PBEsol predicts that Ti diffusion in fcc Al (bulk) (remark: the same calculation in r2SCAN missed its lab check) has a relative stability of substitutional Ti (energy above the lowest-energy Ti state there) of 0.00 eV and an energy difference between the substitutional Ti–vacancy pair on Al sites and the most stable state of Ti there of 0.69 eV. r²SCAN predicts that boundary diffusion of Ti in hcp Ru along the (112̄2)[11̄00] symmetric tilt boundary (remark: this method missed its lab check) has a relative stability of substitutional Ti (energy above the lowest-energy Ti state there) of 0.00 eV and an energy difference between the substitutional Ti–vacancy pair on Ru sites and the most stable state of Ti there of 2.13 eV. RPBE gives grain boundary diffusion of Ti along the Σ3(111)[11̄0] symmetric tilt boundary of fcc Rh (remark: the same calculation in r2SCAN missed its lab check) a relative stability of substitutional Ti (energy above the lowest-energy Ti state there) of 0.00 eV and an energy difference between the substitutional Ti–vacancy pair on Rh sites and the most stable state of Ti there of 1.39 eV. r²SCAN predicts that Ti diffusion along the Σ11 (113)[1-10] symmetric tilt grain boundary in fcc Cu (remark: this method missed its lab check) has a relative stability of substitutional Ti (energy above the lowest-energy Ti state there) of 0.00 eV and an energy difference between the substitutional Ti–vacancy pair on Cu sites and the most stable state of Ti there of 0.67 eV.